DFT results

Within PBEsol, Ru-Al divacancy in Ru2Al3 in I4/mmm (remark: the same calculation in r2SCAN missed its lab check on diffusion in compounds; uses lower magnetic states in which it wasn't relaxed) is found to have an effective E_f of the defect in stoichiometric material at 300 °C of 3.58 eV.
Within PBEsol, the Si vacancy on the Rh/Si-terminated (101) surface of MnP-type RhSi (top atoms rearranged into the most stable geometry found in the bulk-terminated surface cell) (remark: not checked against measurements) is found to have an effective formation energy with chemical potentials set by the stoichiometric bulk crystal at 300 °C of 0.99 eV.
Within RPBE, a Nb self-interstitial in NbSi2 in #180 (remark: not checked against measurements) is found to have an effective E_f of the defect in stoichiometric material at 300 °C of 5.67 eV.
the Cu vacancy on Al/Cu-terminated θ-CuAl2(101) (top atoms shifted to the lowest form found in the cut's own cell) was studied in RPBE (remark: not checked against measurements; this form of the face wouldn't be stable in equilibrium), where its effective formation energy with chemical potentials set by the stoichiometric bulk crystal at 300 °C equals 0.23 eV.